Calculated properties

Formula, Symmetry, System, Method, Density of electronic states g(E) within roughly 0.2 eV on either side of the Fermi level [states/eV per atom], Average v_F [10⁵ m/s], Spin polarisation in the vicinity of the Fermi level [%], Highest spin moment of any atom [μB]
ZnCo, P-6m2, "biaxial ε_∥ = +0.75%, (0001) plane", r²SCAN, 0.668, 4.141, -63.13, 1.825